First-principles data

crystal & symmetry & functional & result \\
\hline
Nb₂WVC₄ & Cm, no. 8 & SOGGA11 & calculated band gap 0.00 eV \\
La₃YP₄ & Pm-3m, no. 221 & PET-OMAD-S (machine-learned potential) & bulk modulus K 88 GPa \\
FePt₅ & Cmmm, no. 65 & r²SCAN & magnetic moment per atom 0.86 μB/atom \\
ZnSb₂ & Immm, no. 71 & HSEsol+SOC & density of electronic states g(E) within roughly 0.2 eV on either side of the Fermi level 0.451 states/eV per atom \\